{"compound": "In vacancy in the interface region of Al2O3 on In-terminated InP(001)", "system": "0.2 Å deep in InP, measured from interface 1 (upper cation-terminated (001) face of InP against Al2O3), 3 O + 2 P neighbours", "method": "hybrid DFT (HSE06)", "remark": "one site in one model; a metastable level; the defect moves or rebonds away from this site; includes a wider rearrangement of the stack; this method missed its lab check", "Franck–Condon (vertical) charge transition level, +2 → +1, above the InP valence band edge [eV]": 0.89, "reorganization energy in the final charge state, q = +2 → +1 [eV]": 0.87, "offset ΔQ of the potential energy minima in the configuration coordinate diagram, +2/+1 [amu^½ Å]": 3.9}